[r2SCAN] (102)-oriented SnGe₂Si surface (I4̄2d, No. 122), slab: large: meta-GGA (r2SCAN) adsorption energy for *H = -0.45 eV
[r2SCAN] Ta₇Ru₆B₈ (P6/m, No. 175): K0 = 310 GPa
[HSEsol] K₃Tl₃SnO₈ (R3̄m, No. 166): total magnetic moment per atom = 0.00 μ_B/atom
[HSE06] lithium lutetium fluoride (I4₁/a, No. 88): theoretical band gap = 9.96 eV; vs experiment: band gap 11.0 eV (scheelite)